Calculated properties

When a (010)-oriented PdAuBi₄ surface [P2₁/c] (13.6 Å film) is calculated with hybrid DFT (HSE06), the calculated Eg is 0.00 eV. We ran HSE06+D3(BJ) on Hf₅SSe₉ [Cm] and found that its calculated Eg is 1.18 eV. When Pd₆SnTe₂ [P6̄2m] is calculated with hybrid DFT (HSE06), the calculated Eg is 0.00 eV. We ran DFT (r2SCAN) on the (110) surface of MgTi2Nb [P4/mmm] (7.0 Å film) and found that its calculated Eg is 0.00 eV. We ran mBJ on Cs₂CdNiF₆ [Fm3̄m] (remark: not the ground state) and found that its calculated Eg is 5.57 eV. We ran DFT (r2SCAN) on a (001)-oriented TaNi₄P₂ surface [P4₂/mnm] (8.7 Å film) and found that its calculated Eg is 0.00 eV. When BiInO3 [R3c] is calculated with hybrid DFT (HSE06), the calculated Eg is 4.37 eV. When a (112̄0)-oriented Ti₂NbMoC₄ surface [R3̄m] (6.1 Å film) is calculated with DFT (r2SCAN), the calculated Eg is 0.00 eV.